Simulation summary

crystal & symmetry & theory & bulk modulus [GPa] \\
\hline
DyPtAs & P6$_3$/mmc, no. 194 & DFT-r2SCAN & 125 \\